Calculated properties

* ZnBe2Se3 in No. 9: r2SCAN meta-GGA electronic contribution to the dielectric constant from r2SCAN 5.86